First-principles data

PdPt2Fe3 in P4/mmm, ↑↑ spin arrangement by HSE06 => density of states within about 0.4 eV of the Fermi energy 0.422 states/eV per atom, near-E_F spin polarization -49.32 %, largest atomic spin magnetic moment 3.441 μB
InAg2SeS2 in Cc, +3% equibiaxial strain in (001) by HSE06 (remark: doubtful: the average over energy may be far from the value at the Fermi level itself, and can even change the other way) => density of states within about 0.4 eV of the Fermi energy 0.363 states/eV per atom
CrTe5 in Cmcm by r²SCAN+rVV10 => density of states within about 0.4 eV of the Fermi energy 0.414 states/eV per atom, near-E_F spin polarization 63.79 %, largest atomic spin magnetic moment 3.086 μB
Bi4InAlSe8 in P2/m by r²SCAN-L => density of states within about 0.4 eV of the Fermi energy 0.374 states/eV per atom
HfCoGe in Pnma, +1.5% uniaxial strain along [010] by vdW-DF => density of states within about 0.4 eV of the Fermi energy 0.708 states/eV per atom
Y8P4TeSe3 in Imm2, at a pressure of 1 GPa by r²SCAN => density of states within about 0.4 eV of the Fermi energy 0.352 states/eV per atom
Mo4TaSe10 in P1, at a pressure of 4.5 GPa by GFN1-xTB (tight binding) => density of states within about 0.4 eV of the Fermi energy 0.592 states/eV per atom
Zr2WNbS8 in P3m1, at a pressure of 1 GPa by r²SCAN+D3(BJ) => density of states within about 0.4 eV of the Fermi energy 0.318 states/eV per atom